Computed values

formula	symmetry	functional	remark	top optical phonon [cm⁻¹]
cristobalite-type BAsO4	I-4	DFT (PBE)	without LO-TO splitting	925